{"formula": "GaAl2BN4", "sg": "P-6m2", "case": "at 2 GPa", "xc": "PBE+D3(BJ)", "dilatation ΔV/V [%]": -5.356}
{"formula": "La₂CH₂", "sg": "I4̄m2", "case": "2 GPa", "xc": "DFT-r2SCAN", "dilatation ΔV/V [%]": -5.965}
{"formula": "InGa₃Se₃S", "sg": "P3m1", "case": "3 GPa", "xc": "r2SCAN+D3(BJ)", "dilatation ΔV/V [%]": -7.525}
{"formula": "Sb₂PI", "sg": "P3m1", "case": "4.5 GPa", "xc": "r2SCAN+D3(BJ)", "dilatation ΔV/V [%]": -9.094}
{"formula": "MgLaScO₄ (magnesium lanthanum scandium oxide)", "sg": "I4mm", "case": "2 GPa", "xc": "DFT-PBEsol", "dilatation ΔV/V [%]": -1.427}
{"formula": "Li2TaNbO6", "sg": "R-3", "case": "at 5 GPa", "xc": "DFT-PBE", "dilatation ΔV/V [%]": -3.216}
{"formula": "VTa₂NbN₄ (vanadium tantalum niobium nitride)", "sg": "P3m1", "case": "4.5 GPa", "xc": "DFT-r2SCAN", "dilatation ΔV/V [%]": -1.764}
{"formula": "BaSrZr₂O₆ (barium strontium zirconium oxide)", "sg": "P4/mmm", "case": "3 GPa", "xc": "DFT-r2SCAN", "dilatation ΔV/V [%]": -1.734}
{"formula": "Nb-Mo-Cu compound NbMoCu₆", "sg": "P6̄m2", "case": "2 GPa", "xc": "DFT-r2SCAN", "dilatation ΔV/V [%]": -1.067}
{"formula": "HgZnS₂ (mercury zinc sulfide)", "sg": "P6₃mc", "case": "1.5 GPa", "xc": "DFT-r2SCAN", "dilatation ΔV/V [%]": -2.176}
{"formula": "CaCd₂P₂ (calcium cadmium phosphide)", "sg": "P3̄m1", "case": "3 GPa", "xc": "DFT-PBEsol", "dilatation ΔV/V [%]": -4.243}
{"formula": "hcp Y", "sg": "P6₃/mmc", "case": "6 GPa", "xc": "DFT-PBEsol", "dilatation ΔV/V [%]": -11.48}